harmonic transition-state theory on r2SCAN+rVV10//rev-vdW-DF2 predicts that the reaction Ir(cyclo[C(CH2)CHCHCHCH])* → Ir* + cyclo[C(CH2)CHCHCHCH]* on Ir(211) (remark: the same calculation in rev-vdW-DF2 missed its lab check on barriers) has a log10 of the forward rate coefficient in s⁻¹ at 200 °C of 1.6, a log10 of the forward rate coefficient in s⁻¹ at 300 °C of 3.6, a log10 of the forward rate coefficient in s⁻¹ at 400 °C of 5.0 and a base-10 logarithm of the per-site reverse rate constant in s⁻¹ at 300 °C and unit coverages of 7.4.

harmonic transition-state theory on optB88-vdW//rev-vdW-DF2 gives the reaction Mo((CH3)3CN)2(N(CH3)2)2* → Mo(CH3C(CH2)(CH3)N)((CH3)3CN)(N(CH3)2)2* + H* on Mo(110) precovered with 9.1 H per nm² (1.75 nm² cell) (remark: the same calculation in rev-vdW-DF2 missed its lab check on clean surfaces' barriers; may be too fast, as any rise to the separated fragments isn't counted) a log10 of the forward rate coefficient in s⁻¹ at 200 °C of 3.0, a log10 of the forward rate coefficient in s⁻¹ at 300 °C of 4.7, a log10 of the forward rate coefficient in s⁻¹ at 400 °C of 5.8 and a log₁₀ of the reaction probability per gas-surface collision at 300 °C, without blocking by the layer of 0.0.

harmonic transition-state theory on optB88-vdW//rev-vdW-DF2 gives CH$_2$CHCHCH$_2$O(ads) → CH$_2$CHCHCH$_2$(ads) + O(ads) on the Rh(111) surface (remark: the same calculation in rev-vdW-DF2 missed its lab check on barriers) a log10 of the forward rate coefficient in s⁻¹ at 200 °C of 6.8, a log10 of the forward rate coefficient in s⁻¹ at 300 °C of 8.0, a log10 of the forward rate coefficient in s⁻¹ at 400 °C of 8.9 and a base-10 logarithm of the per-site reverse rate constant in s⁻¹ at 300 °C and unit coverages of 2.3.

harmonic transition-state theory on optB88-vdW//rev-vdW-DF2 gives the surface reaction AlCl* + H* = Al* + HCl* on the Al/Rh-terminated (110) facet of RhAl (remark: the same calculation in rev-vdW-DF2 missed its lab check on barriers; no saddle, and the path may rise further) a common logarithm of the rate constant of the forward reaction in s⁻¹ per site, at 200 °C and unit coverages of -10.1, a common logarithm of the rate constant of the forward reaction in s⁻¹ per site, at 300 °C and unit coverages of -6.0, a common logarithm of the rate constant of the forward reaction in s⁻¹ per site, at 400 °C and unit coverages of -3.1 and a base-10 logarithm of the per-site reverse rate constant in s⁻¹ at 300 °C and unit coverages of 12.8.

harmonic transition-state theory on RPBE//rev-vdW-DF2 predicts that the reaction Al(EtCp)(CH3)* → Al(EtCp)* + CH3* on Al/Ni-terminated NiAl(110) has a log10 of the forward rate coefficient in s⁻¹ at 200 °C of 9.1, a log10 of the forward rate coefficient in s⁻¹ at 300 °C of 9.6, a log10 of the forward rate coefficient in s⁻¹ at 400 °C of 10.0 and a base-10 logarithm of the per-site reverse rate constant in s⁻¹ at 300 °C and unit coverages of 8.8.

harmonic transition-state theory on r2SCAN+rVV10//rev-vdW-DF2 predicts that *CHNH → *CH + *NH on the Al-terminated (100) facet of RuAl (remark: the same calculation in rev-vdW-DF2 missed its lab check on barriers) has a log10 of the forward rate coefficient in s⁻¹ at 200 °C of 0.2, a log10 of the forward rate coefficient in s⁻¹ at 300 °C of 2.5, a log10 of the forward rate coefficient in s⁻¹ at 400 °C of 4.1 and a base-10 logarithm of the per-site reverse rate constant in s⁻¹ at 300 °C and unit coverages of 4.8.

harmonic transition-state theory on RPBE//rev-vdW-DF2 predicts that the reaction CHNH* → HCN* + H* on Ru(10-11) has a log10 of the forward rate coefficient in s⁻¹ at 200 °C of 2.6, a log10 of the forward rate coefficient in s⁻¹ at 300 °C of 4.6, a log10 of the forward rate coefficient in s⁻¹ at 400 °C of 5.9 and a base-10 logarithm of the per-site reverse rate constant in s⁻¹ at 300 °C and unit coverages of 3.4.

harmonic transition-state theory on optB88-vdW//rev-vdW-DF2 predicts that the decomposition of chemisorbed or physisorbed Ti(NH)I to surface-bound Ti(NH) and I on N/Ti-terminated TiN(100) (remark: the same calculation in rev-vdW-DF2 missed its lab check on barriers) has a log10 of the forward rate coefficient in s⁻¹ at 200 °C of -0.5, a log10 of the forward rate coefficient in s⁻¹ at 300 °C of 1.7, a log10 of the forward rate coefficient in s⁻¹ at 400 °C of 3.3 and a base-10 logarithm of the per-site reverse rate constant in s⁻¹ at 300 °C and unit coverages of 12.3.

harmonic transition-state theory on RPBE//rev-vdW-DF2 gives N$_2$O(ads) → N$_2$(ads) + O(ads) on the Ni(111) surface (remark: the reactant is unbound in this method, so this means little) a log10 of the forward rate coefficient in s⁻¹ at 200 °C of 11.4, a log10 of the forward rate coefficient in s⁻¹ at 300 °C of 11.6 and a log10 of the forward rate coefficient in s⁻¹ at 400 °C of 11.8.

harmonic transition-state theory on r2SCAN+rVV10//rev-vdW-DF2 gives the reaction Co(CH3CH(CH2)CH3)(tmeda)Cl* → Co(tmeda)Cl* + CH3CH(CH2)CH3* on Al/Co-terminated CoAl(110) (tmeda: tetramethylethylenediamine) (remark: the same calculation in rev-vdW-DF2 missed its lab check on barriers; a bond is so stretched that an adsorbate may be little more than its pieces; the energy of spin polarization is rev-vdW-DF2's; may be too high, as its change with spin is borrowed; the barrier may be far too high, as the path may not begin at the reactant's lowest pose; the slab's lower magnetic state isn't used) a log10 of the forward rate coefficient in s⁻¹ at 200 °C of 5.0, a log10 of the forward rate coefficient in s⁻¹ at 300 °C of 6.4 and a log10 of the forward rate coefficient in s⁻¹ at 400 °C of 7.3.

harmonic transition-state theory on rev-vdW-DF2 gives the fragmentation of surface-bound Al(N(CH$_3$)$_2$)3I into Al(N(CH$_3$)$_2$)2I and N(CH$_3$)$_2$ adsorbates on the aluminum-terminated (110) face of Al$_3$Ta (remark: this method missed its lab check on barriers; the barrier may be too low, as DFT didn't follow the whole path) a log10 of the forward rate coefficient in s⁻¹ at 200 °C of 10.5, a log10 of the forward rate coefficient in s⁻¹ at 300 °C of 10.9, a log10 of the forward rate coefficient in s⁻¹ at 400 °C of 11.1 and a base-10 logarithm of the per-site reverse rate constant in s⁻¹ at 300 °C and unit coverages of 0.3.

harmonic transition-state theory on RPBE//rev-vdW-DF2 gives the decomposition of chemisorbed or physisorbed AlClI$_2$ to surface-bound AlI$_2$ and Cl on Al/Ir-terminated IrAl(110) (remark: further bonds break past the saddle) a log10 of the forward rate coefficient in s⁻¹ at 200 °C of 4.2, a log10 of the forward rate coefficient in s⁻¹ at 300 °C of 5.7, a log10 of the forward rate coefficient in s⁻¹ at 400 °C of 6.7, a base-10 logarithm of the per-site reverse rate constant in s⁻¹ at 300 °C and unit coverages of 11.9 and a common logarithm of the reaction probability per molecule striking the surface from the gas at 300 °C of 0.0.